Computed values

Task: estimate the HSE03 result for marcasite-type NiAs$_{2}$.
Answer: calculated E$_{g}$ 0.0 eV
When it is measured, the band gap is 0.05 eV (β, rammelsbergite, marcasite type, ceramic, approximate thermal gap from 400-500 K data, sintered sample, resistivity versus temperature).

Q: What does MS0 give for ordered In$_{0.5}$Al$_{0.5}$P (P$\bar{4}$m2, #115)?
A: The calculated E$_{g}$ is 2.0 eV.
Measurements on In0.5Al0.5P (alloy, F-43m) find a smallest direct gap of 2.61 eV (film, 6e+17 carriers per cm³, p-type cladding layer in laser structure, photoreflectance).

Task: estimate the LDA result for the Pt-Ir-Cu compound PtIrCu$_{2}$ (Fm$\bar{3}$m, #225).
Answer: calculated E$_{g}$ 0.0 eV

Q: What does RS-DDH give for ScSbO$_{4}$ (Cmmm, #65) (+1.6% uniaxial strain along [010], other dimensions held)?
A: The calculated E$_{g}$ is 3.8 eV.

Q: What does evGW0@r2SCAN give for Bi$_{2}$In$_{2}$SO$_{5}$ (P1, #1)?
A: The calculated E$_{g}$ is 2.4 eV.

Q: What does DD-r2SCANH give for LiHfRhSn (F-43m)?
A: The calculated E$_{g}$ is 1.8 eV.

Q: What does HSE12 give for niobium cobalt ruthenium silicide (NbCoRuSi$_{2}$) (I$\bar{4}$m2, #119)?
A: The calculated E$_{g}$ is 0.0 eV.

Q: What does optB88-vdW give for La2Y2O4TeSe (Amm2) (+2% biaxial strain in the (001) plane)?
A: The calculated E$_{g}$ is 2.0 eV.

Q: What does AM05 give for the Ta-Pd-Au compound Ta$_{2}$PdAu$_{3}$ (P4mm, #99)?
A: The calculated E$_{g}$ is 0.0 eV.

Q: What does HSE06 give for Zr$_{4}$ZnC$_{2}$Sb (P$\bar{6}$m2, #187)?
A: The calculated E$_{g}$ is 0.0 eV.

Task: estimate the QSGW result for ordered MgSe$_{0.5}$Te$_{0.5}$ (P3m1, #156) (-0.5% biaxial strain in the (0001) plane).
Answer: calculated E$_{g}$ 3.7 eV

Task: estimate the rVV10 result for PdGeS$_{4}$ (P2/m, #10) (at 2 GPa).
Answer: calculated E$_{g}$ 0.0 eV